Calculated properties

HSE06 on r2SCAN+rVV10 geometries run on barium-doped Hf0.5Zr0.5O2 in the polar Pca2_1 phase, Ba on 3.12% of cation sites with compensating V_O on 1.56% of O sites, ε = +2% (biaxial), (111) film, Zr16Hf15BaO63 SQS supercell, uniform P reversal, oxygen moving across the cation planes via a Pbcm structure (remark: not checked against measurements) finished: switching barrier E_b = 181.3 meV per formula unit
RPBE run on Co (P6_3/mmc), equitriaxial tensile stress state (remark: not checked against measurements; in PBEsol an instability sets in before the peak) finished: σ_ideal in hydrostatic tension (true stress, first peak) = 29.5 GPa, average engineering linear strain at the stress maximum = 14 %
DFT-HSE06 run on interstitial C near the a-HfO2/a-InGaZn4O7 interface, a-InGaZn4O7, 1.7 Å from interface 2, bonding 3 O (charge +4) / 2 O + 1 Zn (charge +2) (remark: one site in one model; shallow levels aren't counted) finished: lowest-formation-energy charge state across the whole amorphous InGaZn4O7 band gap = 4 e
DFT-r2SCAN run on amorphous Ga-Zn mixed oxide with a molar Ga-to-Zn ratio of 1:2, O atom (bonded to 1 Ga and 2 Zn; 2.79 Å from the defect) at an O vacancy holding one H (charge -1; as H on metal; the missing O was bonded to 1 Ga and 2 Zn; nearest metals Zn at 1.3 Å, Zn at 2.0 Å, Ga at 2.7 Å, Ga at 3.2 Å and Ga at 3.4 Å) (remark: not checked against measurements; a learned potential made the glass; metals trap two of the electrons, and in HSE06 such forms are almost never as stable as charge +1; without the cell's charged background, about 0.2 eV higher per unit of positive charge; with the core hole its sign may differ) finished: initial-state O 1s core-level shift (CLS) from the mean O binding energy in the defect-free film = -0.62 eV, initial-state contribution to the O 1s binding energy shift, referenced to the same atom with no defect present = -0.06 eV
DFT (LDA) run on wurtzite AlN with Mg on 25% of the cation sites and Hf on 25% of the cation sites, with the dopants filling whole columns along c, stress-free, Al24Mg12Hf12N48 cell, single domain (remark: not checked against measurements) finished: stiffness coefficient C11 = 289 GPa, stiffness coefficient C12 = 154 GPa, stiffness coefficient C13 = 128 GPa, stiffness coefficient C33 = 183 GPa, stiffness coefficient C44 = 105 GPa
DFT-r2SCAN run on Co_Si substitution at the CSL Σ5 (310)[001] symmetric tilt boundary in CaF2-structured NiSi2, substitutional at the most open Si site, one solute per 0.92 nm² (remark: not checked against measurements) finished: energy of the segregated solute minus that of the solute on a substitutional site in bulk NiSi2 = -0.03 eV
HSE06 on r2SCAN geometries run on TiO2 (I4_1/amd), anatase, shear system (011)[100], all other stress components zero (remark: the same calculation in r2SCAN missed its lab check) finished: estimated ideal shear strength (ISS) at the peak strain from r2SCAN = 9.57 GPa
optB88-vdW//rev-vdW-DF2 run on reaction SiH3N(CH3)2* → N(CH3)2* + SiH3* on Si-terminated CoSi2(111) precovered with 2.7 Me-amd per nm², 1.49 nm² cell, Me-amd: N,N'-dimethylacetamidinate (remark: the same calculation in rev-vdW-DF2 missed its lab check on clean surfaces' barriers; an adsorbed state may be short-lived; the layer has a lower arrangement that the search missed; the layer rearranges into a higher form than its reference, and a lower one may exist; only an estimate, as no saddle converged) finished: E_a from the adsorbed reactant = 1.22 eV
HISS run on O vacancy with added 2 F near the interface of amorphous Al2O3 on SnO(001), 1.1 Å deep in a-Al2O3, measured from interface 1 (remark: one site in one model; not checked against measurements) finished: −ΔE for the capture of 2 free F atoms, with q = 0 before and after capture = 12.45 eV, binding energy relative to 2 atomic F (positive if bound), E_F = 0 at the SnO VBM = 12.45 eV, binding energy w.r.t. 2 gas-phase F atoms (positive when bound), mid-gap Fermi level of SnO = 12.45 eV, energy gained on binding 2 isolated fluorine atoms, Fermi level at the CBM of SnO = 12.45 eV
ωB97M-V/SMD//B3LYP-D4 run on second intermediate in the aqueous cleavage of the Si-H bond of SiH(GeH3)2-H (a cluster model of SiGe) by OH⁻ with N(CH3)4⁺, 3 further explicit waters, etchant at 1 mol/L, its parts already together, associative path; at this point: with the bond broken and a new group on the center finished: IAO charge on the central Si atom = 0.75 e, partial charge on the leaving hydrogen from intrinsic atomic orbital analysis = -0.50 e, Wiberg index of the Si–O bond just formed = 0.79
RPBE//r2SCAN+rVV10 run on BaF2(111) facet, reaction Ba* + CO(g) → Ba(CO)* at a top Ba atom (originally bonded to 7 F), A = 1.48 nm² per surface cell (remark: not checked against measurements) finished: ligand uptake energy (negative = exothermic) = -0.01 eV
LAK on r2SCAN geometries run on amorphous multicomponent oxide with In, Ga and Zn cations in a mole ratio of 1:3:2, O atom (bonded to 2 In and 1 Ga; 2.71 Å from the defect) at an O vacancy holding one H (charge +1; as H on metal; the missing O was bonded to 2 Ga and 1 Zn; nearest metals Ga at 1.8 Å, Ga at 1.9 Å, Zn at 2.2 Å, Ga at 2.9 Å and Zn at 3.4 Å) (remark: such values missed their lab check; a learned potential made the glass; the sign means little, as η is near 1) finished: ¹⁷O quadrupolar coupling constant C_Q = 3.55 MHz
r2SCAN+rVV10 run on H/Ge(111) at a coverage of one H on every top-layer Ge atom, etch step (*Ge)GeH3 → *GeH + GeH2(g) (GeH2 leaving; once the site has reacted with 2 H2), 1.25 nm² slab model (remark: its k-points omit Γ, so the gap may be too wide; may include the relief of strain in an etched pit) finished: highest occupied energy level of the slab relative to vacuum after the reaction step and removal of any gaseous product = -4.71 eV, vacuum-referenced energy of the slab's lowest unoccupied state after reaction and desorption of any volatile product = -3.15 eV
RPBE ΔSCF on r2SCAN+rVV10 geometries run on bare Cu(111), N atom (bonded to H, C and Si, and to Cu of the surface) of intact adsorbed SiH2(NHtBu)2, coverage 0.67 per nm² (remark: its lab check passed, but had no case like this) finished: N 1s BE (vs. E_F, one-point calibration to experiment) = 398.56 eV
PBEsol on r2SCAN geometries run on WC (P-6m2), Ge diffusion via vacancies, C-substitutional, in a pair with V_C, rich limits at Δμ_i = 0 or zero vacancy formation energy, whichever is reached first, without other compounds (remark: the same calculation in r2SCAN missed its lab check; diffusion in real samples may be far faster) finished: W-rich activation energy for diffusion via equilibrium vacancies = 5.49 eV, C-rich activation energy for diffusion via equilibrium vacancies = 5.98 eV
r2SCAN molecular dynamics run on hydroxylated monoclinic HfO2(-111) surface carrying 2.3 terminal and 2.3 bridging OH per nm², modified by F substitution of OH at 3.1 per nm², recoil ejection of HfF from the surface, 20.18 eV recoil along the outward surface normal applied to HfF as a unit, bridging ligands included, 6 Hf-O and 1 F-Hf surface bonds, Hf 2.01 Å beneath the topmost atom, 1.31 nm² supercell, T = 0 K, single MD trajectory, fragment taken as the kicked atoms with any ligands carried along, less any that detached (remark: may be off, as the trajectory didn't conserve energy well) finished: M_frag (atomic spheres) at 135.95 fs = 0.00 Bohr magnetons, M_frag (atomic spheres) at 177.26 fs = 0.00 Bohr magnetons, M_frag (atomic spheres) at 242.12 fs = 0.00 Bohr magnetons, M_frag (atomic spheres) at 305.22 fs = 0.00 Bohr magnetons, M_frag (atomic spheres) at 385.5 fs = 0.00 Bohr magnetons
rev-vdW-DF2 run on solid Pt(C9H5F5NO)2 (C9H5F5NO has SMILES [O-]C(=Cc1ccccn1)C(F)(F)C(F)(F)F), molecular solid, P21/c, 2 f.u. per primitive cell, assumed isostructural with the palladium analogue (remark: this method missed its lab check on differences between like compounds) finished: zero-point energy contribution to the sublimation enthalpy = -3.3 kJ mol⁻¹
DFT-HSE06 run on beta-Si3N4, substitutional Fe impurity at the Si site (Fe_Si), minimum-energy configuration at every charge state (remark: the supercell may bias an open shell's anisotropy; not checked against measurements) finished: CTL (-1/-2) referenced to the valence band edge, cell volume changed hydrostatically by -1.5% = 3.774 eV, CTL (-1/-2) referenced to the valence band edge, cell volume changed hydrostatically by +1.5% = 3.643 eV, thermodynamic transition level ε(-1/-2) relative to the valence band maximum under -2% biaxial strain in the (001) plane = 3.787 eV, thermodynamic transition level ε(-1/-2) relative to the valence band maximum under +2% biaxial strain in the (001) plane = 3.583 eV, (-1/-2) charge transition level above the VBM at -1% strain under uniaxial stress along [100], most favorable defect orientation = 3.713 eV, (-1/-2) charge transition level above the VBM at +1% strain under uniaxial stress along [100], most favorable defect orientation = 3.682 eV
DFT-HSE06 run on N on Si's site with added H near the interface of SiO2 on Si(001) (model 3), 7.3 Å into the Si from interface 1 (remark: one site in one model) finished: net spin magnetic moment in charge state +1 = 1 Bohr magnetons, maximum on-site spin moment from Hirshfeld partitioning, on Si, charge state +1 = 0.42 Bohr magnetons
RPBE//rev-vdW-DF2 run on Ir(acac)3(ads) → Ir(acac)2(ads) + acac(ads) on NH-precovered Ir(111) (3.7 NH/nm²), 1.61 nm² cell, acac: acetylacetonate (remark: the layer has a lower arrangement that the search missed; the search may have missed a lower arrangement of the layer; the reactant is unbound in this method, so this means little) finished: E_a from the adsorbed reactant = 1.86 eV
ωB97M-V/C-PCM//B3LYP-D4 with no outer waters run on equilibrium [AsO2(C2H3O2)(OH)]⁻ + C2H4O2 ⇌ [AsO(C2H3O2)2(OH)2]⁻ in aqueous solution, ligand, in any protonation state: acetate (remark: not checked against measurements, and ωB97M-V/SMD's mean absolute error on binding constants is 9.3 log units) finished: logarithm of the equilibrium constant (log_10 K) at 25 °C = -2.2
DFT-r2SCAN run on amorphous multicomponent oxide with In, Ga and Zn cations in a mole ratio of 5:1:6, H atom (neighbours Zn at 1.66 Å (which has 3 O), Zn at 1.74 Å (3 O); nearest O at 2.64 and 2.93 Å) at an O vacancy holding two H (charge +2; as one H on metal and a hydroxyl; the missing O was bonded to 1 In and 2 Zn; nearest metals Zn at 1.9 Å, Zn at 2.0 Å, In at 2.2 Å, Zn at 2.7 Å and Zn at 3.1 Å) (remark: such values missed their lab check, which had only other elements; a learned potential made the glass) finished: ²H quadrupolar coupling constant (C_Q) = 0.067 MHz, EFG asymmetry parameter η = 0.31
ωB97M-V/SMD//B3LYP-D4 run on H3PO4-induced splitting of Ga(OH)2(H2O)-OGa(OH)2(H2O) (Ga2O3 model cluster) at its Ga–O bond under aqueous conditions, 3 added explicit waters, c(etchant) = 1 mol/L, via initial addition of the new group to the metal (remark: this method missed its lab check; includes the metal's uptake of water; the metal may hold too few waters; forms with a further bridge, which can be much lower, were left out) finished: electronic energy of the reactant complex relative to the isolated reactants = -126.0 kJ mol⁻¹, electronic energy of transition state 1 (gallium–oxygen bond formation) referenced to the infinitely separated reactants = -115.9 kJ mol⁻¹, ΔE_elec of the Ga–O bond-breaking transition state TS2 vs. separated reactants = -108.8 kJ mol⁻¹, ΔE_elec of the product complex vs. separated reactants = -132.5 kJ mol⁻¹
rev-vdW-DF2 run on hydroxylated α-cristobalite SiO2(101) (single silanols, 4.9 OH/nm²), band of the umbrella of CH3 bonded to N (mixed with the antisymmetric deformation of CH3 bonded to N; 6 modes per cell) at the reacting site after the step Hf-O-H* + Hf(NMe2)4 → Hf-O-Hf(NMe2)3* + HNMe2 (earlier: HfCl4 binds at O-H and loses Cl as HCl, then H2O replaces the grafted group's Cl with OH, releasing HCl (three times)), A_cell = 1.6 nm² (remark: not checked against measurements; the product may have lower forms) finished: infrared intensity per cell for polarization perpendicular to the surface = 31 km/mol